DFT results

Calculations on the (001) surface of LaAu (#62) (5.9 Å film) with HSE yield a work function of 2.58 eV.

Calculations on the (001) surface of LaAgZn2 (Pnma) (15.3 Å film) with r2SCAN+SOC yield a work function of 2.81 eV.

With GGA-PBEsol, we obtain for the (001) surface of Co$_{5}$Se$_{8}$ (#216) (14.5 Å film) a work function of 5.09 eV.

With HSE, we obtain for the (0001) surface of Cu$_{4}$Al (#164) (20.3 Å film) (remark: doubtful) a work function of 4.88 eV.